Calculated properties

Pd5BiSe2 (I4/mmm) / r2SCAN-L / DOS within ~0.2 eV of E_F 0.513 states/eV per atom